With HSE12s, we obtain for NbIrLi (space group P-62m, hexagonal) a computed band gap of 0.00 eV.
With TASK, we obtain for HfZrS4 (space group P2/m) (-2.4% biaxial strain in the (001) plane, other dimensions held) a computed band gap of 1.37 eV.
Calculations on NbMnRuIr (space group F-43m, cubic) (+1% biaxial strain parallel to (111)) with PBEsol+DMFT yield a computed band gap of 0.00 eV.
With HSE12s, we obtain for ZrNbVN3 (space group Cm, monoclinic) a computed band gap of 0.00 eV.